Calculations on potassium manganese fluoride (KMnF3) [I4/mcm] (uniaxial strain ∥ [001]: -1.5%) with HSE06 (remark: not the ground state) yield a magnetic moment of 1.00 μ_B/atom.

With HSE06, we obtain for VPtSe2Te2 [P-3m1] a magnetic moment of 0.26 μ_B/atom.

Calculations on MnFeSn [Pnma] with BEEF-vdW yield a magnetic moment of 1.92 μ_B/atom.

Calculations on Au5Mn2Sb [I4/mmm] with r2SCAN yield a magnetic moment of 0.00 μ_B/atom.

Calculations on CMn2 [C2/m] (FM configuration) with MGGAC yield a magnetic moment of 1.60 μ_B/atom.

Calculations on TiHf2VO8 [C222] (-1% biaxial strain in the (100) plane) with r2SCAN yield a magnetic moment of 0.08 μ_B/atom.

Calculations on Ni2Cr3O8 [Cmc21] with r2SCAN yield a magnetic moment of 0.15 μ_B/atom.

With rev-vdW-DF2, we obtain for H2NiO2 [P-3m1] a magnetic moment of 0.40 μ_B/atom.

Calculations on Co8Sn [I4/mmm] (FM spin arrangement) with PBEsol yield a magnetic moment of 1.24 μ_B/atom.

Calculations on Co2O [Pnnm] (lattice fixed to that of Co2N) with r2SCAN+SOC yield a magnetic moment of 1.35 μ_B/atom.

Calculations on MnZn2InN [P4/mmm] (on the lattice of MnCo2InN) with MS-B86bl yield a magnetic moment of 0.51 μ_B/atom.

Calculations on Zr2TiVS8 [P-3m1] (at p = 1 GPa) with r2SCAN+D3(BJ)+SOC yield a magnetic moment of 0.08 μ_B/atom.

Calculations on Sr2CaRuO6 [I4/m] (biaxial ε_∥ = -1.6%, (001) plane) with HSE06 yield a magnetic moment of 0.20 μ_B/atom.

With HSE06, we obtain for Ag5Mn2Sb [I4/mmm] (on the lattice of Pd5Mn2Sb) a magnetic moment of 0.00 μ_B/atom.

Calculations on Cu2MnGa [Fm-3m] (FM configuration) with LDA (remark: doubtful) yield a magnetic moment of 0.80 μ_B/atom.

With WC, we obtain for Cd2MnPN4 [Amm2] (lattice fixed to that of Zn2MnPN4) a magnetic moment of 0.00 μ_B/atom.